Computed values

r2SCAN predicts that MgAuGa3 (P2_1/m) has an imaginary part of the interband dielectric function at 3 eV of 15 and an imaginary part of the interband dielectric function at 5 eV of 3.3.

r2SCAN+rVV10 predicts that SnGeSe3 (P21/c) has a hull distance of 7 meV per atom, an atomization energy per atom of 3.49 eV per atom, a density ρ of 5.17 g cm⁻³ and an energy of formation including the spin-orbit interaction of -0.360 eV per atom.

r2SCAN+rVV10 gives InSI (P21/c) a hole effective mass along a direction 8° from [10−1] of 1.1 m_e, a hole effective mass along b of 2.1 m_e and a hole effective mass along a direction 6° from [101] of 3.8 m_e.

HSE06 gives NiSbO4 (I4_1md) a calculated electronic band gap of 0.64 eV.

r2SCAN predicts that Sc4CuAu3 (R-3m) has a first-neighbor distance r(Sc–Au) of 2.80 Å and a first-neighbor distance r(Sc–Cu) of 2.89 Å.

r2SCAN gives Rb4AgF5 (I4) a formation energy of -2.50 eV per atom.

r2SCAN gives Y3Mn2Fe7 (R-3m) a formation energy of 0.05 eV per atom.

r2SCAN gives La2Ni4Ge3Sb (P-4m2) a CIE L* of 74, an a* of -1, a CIELAB yellow-blue coordinate b* of 7 and a chroma in the CIE L*a*b* colour space of 7.

r2SCAN gives V5Fe4P4 (I4/m) a plasma energy of 2.52 eV, an rms band velocity at the Fermi level of 2.72 ×10⁵ m/s, a ρλ of 22.6 ×10⁻¹⁶ Ω m², a min. plasma freq. of 2.41 eV, a maximum Drude plasma frequency of 2.71 eV and a resistivity × MFP along the best axis of 18.9 ×10⁻¹⁶ Ω m².

r2SCAN+rVV10 gives Ni2VTe2Se (P2_1/m) a modulus of elasticity in shear of 18.1 GPa, an E of 45.7 GPa, a Poisson's ratio ν of 0.26, a density ρ of 6.52 g cm⁻³, a bulk modulus −V(∂P/∂V) of 26.3 GPa and a universal anisotropy index A^U of 3.7.

r2SCAN gives YMnCoSi2 (I-4m2) a σ_abs/V for a small spherical nanoparticle in water at λ = 400–700 nm of 15 μm²/μm³ and a σ_abs/V for a small spherical nanoparticle in water at λ = 700–1350 nm of 6.0 μm²/μm³.

r2SCAN+rVV10 predicts that MnTh2Se5 (C2/c) has an average QTAIM charge of Mn of 1.15 e, an average QTAIM charge of Th of 2.25 e and an average QTAIM charge of Se of -1.13 e.